crystal & symmetry & theory & V/N [Å³/atom] \\
\hline
RhP3 & R-3c & DFT-r2SCAN & 16 \\